Computed values

vacuum-separated ZrO2 (100) slab containing 6 cation layers and constructed from the monoclinic structure (space group P21/c), 2 substitutional (NH)_O per 28 Å² of each surface by PBEsol on r2SCAN+rVV10 geometries (remark: not checked against measurements) => surface energy (mean of both faces, relative to the crystal and free NH3 and H2O at 0 K) 2.5 J/m2, energy relative to the bulk monoclinic (P21/c) phase and free NH3 and H2O at 0 K 722.0 meV per cation, energy change from the bare film (per O replaced by NH, taking up NH3 and giving off H2O, negative if favorable) 0.786 eV